Relaxed structures from a DFT study of the reaction H2* + Cl* → HCl* + H* on Al-terminated Al3Ti(110) precovered with 11.4 Cl per nm²

They can include metastable forms and reference structures, such as a clean host or a free molecule. Learned potentials proposed many of the starting structures, and made any amorphous part.

A slab (Al66Cl16Ti18), relaxed in rev-vdW-DF2 with the first 48 atoms held:
100
Lattice="10.842 0 0 -2.7105 12.9145 0 0 0 27.5" pbc="T T F"
Al 1.355 2.152 6
Al 4.066 2.152 6
Al 6.776 2.152 6
Al 9.487 2.152 6
Al -1.355 6.457 6
Al 1.355 6.457 6
Al 4.066 6.457 6
Al 6.776 6.457 6
Al -1.355 10.762 6
Al 1.355 10.762 6
Al 4.066 10.762 6
Al 6.776 10.762 6
Al 0 0 7.355
Ti 2.711 0 7.355
Al 5.421 0 7.355
Ti 8.132 0 7.355
Ti 0 4.305 7.355
Al 2.71 4.305 7.355
Ti 5.421 4.305 7.355
Al 8.132 4.305 7.355
Al 0 8.61 7.355
Ti 2.711 8.61 7.355
Al 5.421 8.61 7.355
Ti 8.131 8.61 7.355
Al 1.355 2.152 8.71
Al 4.066 2.152 8.71
Al 6.776 2.152 8.71
Al 9.487 2.152 8.71
Al -1.355 6.457 8.71
Al 1.355 6.457 8.71
Al 4.066 6.457 8.71
Al 6.776 6.457 8.71
Al -1.355 10.762 8.71
Al 1.355 10.762 8.71
Al 4.066 10.762 8.71
Al 6.776 10.762 8.71
Ti 0 0 10.066
Al 2.711 0 10.066
Ti 5.421 0 10.066
Al 8.132 0 10.066
Al 0 4.305 10.066
Ti 2.71 4.305 10.066
Al 5.421 4.305 10.066
Ti 8.132 4.305 10.066
Ti 0 8.61 10.066
Al 2.711 8.61 10.066
Ti 5.421 8.61 10.066
Al 8.131 8.61 10.066
Al 4.059 10.745 11.323
Al 1.358 2.127 11.359
Al 9.51 2.091 11.44
Al 6.782 2.159 11.401
Al 4.059 6.459 11.358
Al 6.749 6.51 11.433
Al 1.34 10.764 11.373
Al 4.081 2.158 11.506
Al 1.31 6.455 11.496
Al 9.446 6.471 11.474
Al -1.339 10.759 11.498
Al 6.787 10.764 11.495
Ti 2.658 0.06 12.742
Al 8.099 4.196 12.732
Ti -0.061 4.314 12.685
Al -0.002 0.011 12.826
Al 2.626 4.312 12.79
Ti 5.34 4.335 12.761
Al 0.009 8.584 12.816
Al 5.434 8.591 12.785
Ti 8.134 8.618 12.828
Ti 2.68 8.558 12.876
Ti 5.383 12.85 12.886
Al 2.667 12.868 12.86
Al 3.924 10.747 13.885
Al 1.226 2.248 13.959
Al 6.36 2.182 14.04
Al 4.153 6.498 13.992
Al 1.11 10.889 14.013
Al 9.187 2.162 14.19
Al 6.566 10.725 14.296
Al 1.484 6.484 14.434
Cl 7.025 5.299 14.495
Cl -0.585 5.316 14.896
Al -1.408 7.507 14.99
Cl -2.079 10.174 14.968
Cl 3.113 1.513 15.112
Al 4.259 3.865 15.245
Al 6.73 7.798 15.217
Al -0.918 12.25 15.3
Cl 3.092 9.332 15.38
Cl 6.07 12.697 15.448
Cl -0.015 2.383 15.859
Cl 7.633 2.546 15.939
Cl 2.291 5.014 16.147
Cl 4.914 6.785 16.198
Cl 0.447 7.862 16.275
Cl 0.934 11.262 16.296
Cl 6.107 9.722 16.395
Cl 8.181 7.152 16.93
Cl -1.883 12.55 17.193
Cl 4.851 3.397 17.259
